Within PET-MAD-S 1.6 (machine-learned potential), Ga2B2P3Sb (R3m) is found to have an E_form of -0.18 eV per atom.
Within OFR2, AuCeOS (#67) (applied [010]–[001] shear of +3.6%) is found to have a calculated band gap of 0.00 eV.
AlGa7Se5Te3 (#156) was studied in r2SCAN+D3(BJ), where its E_form equals -0.57 eV per atom.
Al4B2P5Sb (#156) was studied in M06-SX, where its calculated band gap equals 0.00 eV.
PtZn (#59) (lattice parameters set to PtAg values) was studied in PBEsol, where its near-Fermi-level density of states (DOS, window half-width ≈ 0.4 eV) equals 0.415 states/eV per atom, its Voigt–Reuss–Hill shear modulus equals 29.55 GPa, its Hill-averaged Young's modulus equals 81.22 GPa, its isotropic Poisson ratio (VRH) equals 0.374, its aggregate compressional wave velocity V_P equals 3.271 km/s and its aggregate shear-wave velocity V_S equals 1.467 km/s.
MoS4Ta (#187) (ε_[0001] = -0.5%, uniaxial) was studied in r2SCAN-L, where its near-Fermi-level density of states (DOS, window half-width ≈ 0.2 eV) equals 0.413 states/eV per atom.
Within HSE06, anticotunnite Li2O (at a pressure of 12 GPa) is found to have an average electron effective mass of 0.88 m_e.
Within MACE-MPA-0 (machine-learned potential), Ag2CoNi (#187) is found to have an elastic stiffness constant C44 of 34.01 GPa, an isotropic Poisson ratio (VRH) of 0.338, an aggregate compressional wave velocity V_P of 4.440 km/s, an aggregate shear-wave velocity V_S of 2.199 km/s and a Debye temperature from elastic constants of 300.3 K.